## freestanding (010)-oriented brookite (Pbca) TiO2 film 8 cation layers thick, indexed with a = 9.2 Å, b = 5.4 Å, c = 5.1 Å, no adsorbates
r2SCAN+rVV10 results
remark: not checked against measurements
d_1,2 (cation layers numbered from the surface, mean of both surfaces): 2.695 Å
d_2,3 (cation layers numbered from the surface, mean of both surfaces): 2.723 Å
d_3,4 (cation layers numbered from the surface, mean of both surfaces): 2.722 Å
d_4,5 (cation layers numbered from the surface, mean of both surfaces): 2.721 Å

## the gas-phase dissociative ionization e⁻ + GaH2I → GaH2⁺ + I + 2 e⁻
r2SCAN-D4//ωB97X-D3(BJ) results
remark: not checked against measurements
thermodynamic threshold (T = 0 K): 10.44 eV

## BN (F-43m), Ga migration by the vacancy mechanism, path: the lowest for long-range travel, on B's site, paired with a vacancy of B, charge -3
DFT-PBEsol results
remark: not checked against measurements
E_mig: 3.06 eV
pressure derivative of the migration barrier, dE_m/dP: 0.2 Å3
minimum ∂Em/∂ε_biax over orientations, (001) plane, tensile strain positive: -118 meV/%
maximum ∂Em/∂ε_biax over orientations, (001) plane, tensile strain positive: 174 meV/%
minimum strain derivative of the migration barrier over orientations, uniaxial stress along [110] (tensile strain positive): -78 meV/%
maximum strain derivative of the migration barrier over orientations, uniaxial stress along [110] (tensile strain positive): 100 meV/%

## SiCl2 adsorbed on the clean, buckled-dimer Si(100)-p(2×2) surface, coverage 0.85 per nm², reacted: split into SiCl (on Si) and Cl (on Si), 1 Si-Cl bond opened
RPBE-D3//r2SCAN+rVV10 results
remark: the same calculation in r2SCAN+rVV10 missed its lab check; other products may be lower
reactive adsorption energy from the gas (negative if exothermic): -2.55 eV

## RhSi (rhodium silicide) (Pnma), Si(i)
RPBE results
remark: not checked against measurements
E_f,eff (300 °C, stoichiometric composition): 2.78 eV

## amorphous In-Ga-Zn oxide (In:Ga:Zn = 4:2:3), In atom (with a share of the trapped electrons; neighbours O at 2.17, 2.20, 2.26 and 2.28 Å; nearest metal In at 3.18 Å; 5.02 Å from the defect) at interstitial H (charge -1; as a hydroxyl; nearest metals Zn at 2.5 Å, In at 2.7 Å, In at 2.7 Å, In at 2.9 Å and Ga at 3.1 Å)
DFT-r2SCAN results
remark: not checked against measurements; a learned potential made the glass; it may ionize in a larger cell; metals trap two of the electrons, and in HSE06 such forms are almost never as stable as charge +1; without the cell's charged background, about 0.2 eV higher per unit of positive charge; with the core hole its sign may differ
initial-state indium 1s core-electron binding energy minus its mean value in the film without defects: 0.28 eV
initial-state In 1s core-level binding energy shift relative to the same atom in the defect-free structure: 0.28 eV

## ZnSe (F-43m), intrinsic stacking fault on (111), with 2×10²⁰ free holes per cm³
DFT-r2SCAN results
normal displacement across the fault (positive for expansion): 0.031 Å

## H adatom on bare TiN(100)
rev-vdW-DF2 results
remark: not checked against measurements
energy change on adsorbing an isolated atom on the surface (negative if bound): -2.175 eV

## one Mo atom on free-standing monolayer 1T-SnS2 with one S vacancy in the upper face
r2SCAN+rVV10 results
remark: not checked against measurements; the highest hop lies on one face, not in the crossing
barrier to cross the sheet from its most stable binding site: 2.62 eV

## CaPdSi (P21/c), crystal structure from r2SCAN, cell edges b, a, c in order of increasing length
LAK results
vF (Fermi-surface average): 4.43 ×10⁵ m/s

## reaction 5/13 Al3Ta(s) + AlH(CH3)2(g) → 7/13 Al4C3(s) + 5/13 TaC(s) + 7/2 H2(g)
RPBE//rev-vdW-DF2 results
remark: this method missed its lab check, putting depositions too far uphill
reaction energy from total electronic energies: 0.49 eV
ΔG at 200 °C with each gas at 1 bar: -0.95 eV
ΔG at 300 °C with each gas at 1 bar: -1.15 eV
ΔG at 400 °C with each gas at 1 bar: -1.34 eV

## Ti2N (P42/mnm), interstitial Sn
DFT-r2SCAN results
Sn magnetic moment: 0.0 μB
relaxation volume: 21.3 Å3
closest Sn-Ti contact: 2.38 Å
closest Sn-N contact: 2.80 Å

## isolated neutral Si–Cr atom pair, lowest-energy electronic state found
scalar-relativistic r2SCAN results
ε_HOMO(R = 1 Å): -2.89 eV
ε_HOMO(R = 1.1 Å): -3.22 eV
ε_HOMO(R = 1.2 Å): -3.65 eV
ε_HOMO(R = 1.3 Å): -3.95 eV
ε_HOMO(R = 1.4 Å): -4.20 eV
ε_HOMO(R = 1.5 Å): -4.41 eV

## HfO2(001) (monoclinic, aminated, 3.8 bridging NH2 + 3.8 bridging OH per nm²), surface Hf atom (bonded to 5 O and N, and to N of the adsorbate; 1.1 Å below the adsorbate-free surface's top heavy atom) beside the adsorbed product of the step N-H* + Hf(NMe2)4 → N-Hf(NMe2)3* + HNMe2, θ = 0.95 nm⁻²
PBEsol ΔSCF on r2SCAN+rVV10 geometries results
remark: its lab check passed, but had no case like this; the surface is metastable, as it has a lower form; the product may have lower forms; less sure for a transition metal in a compound
hafnium 4f7/2 core-electron binding energy shift (ΔCEBE) from the same level in the substrate: -0.24 eV

## SiO2-covered Si(001) (model #3), Si atom (bonded to 1 H at 1.45 Å, 2 O at 1.64 to 1.65 Å and 1 Si at 2.30 Å; bonded to the added H; 0.5 Å into the amorphous SiO2 from the interface) at a regular Si-Si bond with added 2 H (charge 0; 0.6 Å into the Si from the interface) in a stack
r2SCAN ΔSCF on HSE06 geometries results
remark: atoms' shifts narrowly missed their lab check; one small model of the interface; atoms move off their sites; a lower structure may be missing; the frozen core made Si's shifts 12% too large in test molecules
defect-induced shift in the Si 2p binding energy of the same atom: 0.33 eV

## [Ge(C2H2O3)(OH)2(H2O)](aq), trigonal bipyramidal, singlet, ligand bound by 1 alcohol O and 1 carboxyl O; ligand, in any protonation state: glycolate
ωB97M-V/SMD//B3LYP-D4 with no outer waters results
IAO partial charge of Ge: 1.75 e
intrinsic atomic orbital charge on the glycolate ligand: -1.09 e
mean q_IAO per OH ligand: -0.45 e
IAO charge on the water ligand: 0.24 e
partial charge on the most positive H atom from intrinsic atomic orbital analysis: 0.453 e

## ZnInGaO4 (R3m), Fe on Ga's site, ordered model, neutral, 5 unpaired electrons, 1e20 defects/cm³, averaged over directions
PBEsol (partly with r2SCAN force constants) + T-matrix and Boltzmann transport results
remark: the same calculation in r2SCAN missed its lab check; leaves out scattering by the defect's spin or reorientation; the real, disordered material conducts heat much less well
κph at T = 200 K: 40.3 W/m·K
κph at T = 400 K: 16.1 W/m·K
κph at T = 600 K: 9.94 W/m·K

## InSb (indium antimonide) (F-43m), tensile loading in the [110] direction, uniaxial stress state
HSE06 on r2SCAN geometries results
remark: the same calculation in r2SCAN missed its lab check
theoretical tensile strength (estimated at the strain of the r2SCAN stress peak): 7.83 GPa

## bare W(110), bis(ethylcyclopentadienyl)ruthenium adsorbed on a full inhibitor layer of butanal (bound by butanal → C4H7O* + ½ H2; 4.0 per nm²), less one molecule per cell,, 1.48 nm² cell
optB88-vdW//r2SCAN+rVV10 results
remark: not checked against measurements
molecular E_ads, negative for exothermic adsorption: -1.10 eV

## the reaction ZnCl* → Zn* + Cl* on Cu(111)
rev-vdW-DF2 results
length of the breaking Zn-Cl bond in the transition state: 2.55 Å
ν_imag of the transition state (magnitude, slab frozen): 39 cm^-1
net adsorbate charge at the transition state from Bader analysis: -0.21 e
zero-point energy correction to the forward activation energy: -0.01 eV

## clean (0001) surface of ruthenium, surface Ru atom (bonded to 9 Ru, and to C of the adsorbate; 0.1 Å above the adsorbate-free surface's top heavy atom) beside reacted CoCp(CO)2 (split into C6H5CoO (on Ru) and CO (on Ru)), θ = 0.99 nm⁻²
RPBE ΔSCF on r2SCAN+rVV10 geometries results
remark: its lab check passed, but had no case like this; other products may be lower
Ru 3d5/2 core-level binding energy (CLBE, Fermi-level reference, aligned to one measured peak): 279.93 eV
ruthenium 3d5/2 core-electron binding energy shift (ΔCEBE) from the same level in the substrate: -0.07 eV

## aqueous [TiOF(OH)3]²⁻, distorted square pyramidal, singlet
B3LYP-D4/C-PCM with no outer waters results
length of the Ti–F bond: 1.942 Å
Ti–O(oxo) bond distance: 1.696 Å
shortest Ti–O(hydroxide) distance: 1.972 Å
longest Ti–O(hydroxo) distance: 1.978 Å

## t-phase Hf0.5Zr0.5O2 (space group P42/nmc) with 6.25 cation% Ti, on a (111) polar-phase template at -3% epitaxial strain, in its own energetically favored orientation, one Hf15Zr15Ti2O64 quasirandom configuration
DFT (LDA) results
remark: not checked against measurements; the tetragonal cell is distorted, and is tetragonal only on average
tr(ε∞)/3: 5.32

## fluorinated MgO(111), with 13.1 bridging F per nm², surface Mg atom (bonded to 3 F and 2 O, and to O of the adsorbate; 0.6 Å below the adsorbate-free surface's top heavy atom; one of 3 alike) beside adsorbed atomic O, θ = 1.09 nm⁻²
HSE06 ΔSCF on r2SCAN+rVV10 geometries results
remark: its lab check passed, but had no case like this; its calibration, in a metal, may not carry over; a bond of the surface opens
EB(Mg 2p3/2) (adsorbate-free surface E_vac = 0, calibrated to one experimental line): 57.15 eV